Computed values

When a neutral magnesium vacancy defect in MgZn2O3 (magnesium zinc oxide) [P-3m1, #164] (48-atom host supercell, chemical potentials taken from the elemental phases) is calculated with PBEsol, the defect formation energy is 7.38 eV. When the (100) surface of Mg3S2Se [Immm, #71] (7.4 Å thick film) is calculated with r2SCAN+SOC, the electron affinity χ is 3.18 eV. We ran HSE06 on SrCu2O3 [Cmmm] and found that its near-Fermi-level density of states (DOS, window half-width ≈ 0.4 eV) is 0.241 states/eV per atom. We ran PET-MAD-S 1.6 (machine-learned potential) on a neutral selenium vacancy defect (site 2 of 8) in ZrSn4S2Se8 [P1, #1] (30-atom host supercell, chemical potentials taken from the elemental phases) (remark: doubtful: it includes the strain energy of another functional's geometry) and found that its defect formation energy is 1.30 eV. We ran r2SCAN+SOC on the (010) surface of W-Ru-Cu-Al compound WRuCu2Al6 [Amm2, #38] (4.3 Å thick film) (remark: doubtful) and found that its near-Fermi-level density of states (DOS, window half-width ≈ 0.2 eV) is 0.398 states/eV per atom. We ran r²SCAN on a neutral nitrogen vacancy defect in MgSc3N (magnesium scandium nitride) [Pm-3m, #221] (35-atom supercell) and found that its near-Fermi-level density of states (DOS, window half-width ≈ 0.4 eV) is 0.785 states/eV per atom. When a sulfur-on-tellurium substitution (site 1 of 3) in zirconium tritelluride [P21/m, #11] (1 of 24 replaced) is calculated with HSE06+D3(BJ), the substitutional energy is -0.69 eV. When Cu2GaBSe3S [Pm, #6] is calculated with PBEsol, the cell volume per atom is 18.3 Å3/atom. We ran PBEsol on the (11-20) surface of Co-Cu-Al compound CoCu2Al [R3m, #160] (6.5 Å thick film) and found that its surface formation energy is 1.76 J/m^2. We ran r²SCAN on a neutral potassium vacancy defect in potassium tetraiodoaurate [P21/c, #14] (24-atom host supercell, chemical potentials taken from the elemental phases) and found that its defect formation energy is 4.19 eV. We ran rev-vdW-DF2 on the (001) surface of Ir-Ni compound IrNi2 [I4/mmm, #139] (20.6 Å thick film) and found that its E_vac − E_F is 4.89 eV. We ran HSE06 on Br substituting for N in Al6C3N2 [R-3m] (1 in 8) (remark: doubtful: the cell isn't fully relaxed) and found that its substitutional energy is 5.76 eV. We ran AK13 on an arsenic-on-nitrogen substitution (4-fold site) in Hf2N2O [P21/m, #11] (1 of 16 replaced) and found that its computed widest DOS gap near the Fermi level E_F is 1.945 eV and its computed HOMO-LUMO gap is 1.945 eV. We ran HSE06 on kesterite Cu2ZnSnSe4 [I-4] and found that its computed HOMO-LUMO gap is 0.795 eV. We ran HISS on the (001) surface of iron(II) niobate [C2/m, #12] (6.0 Å thick film) and found that its electron affinity χ is 1.84 eV. When a neutral boron vacancy defect in SrRu2BGe2 [P4/mmm, #123] (24-atom host supercell, chemical potentials taken from the elemental phases) is calculated with PET-OMAD-S (machine-learned potential), the defect formation energy is 0.17 eV.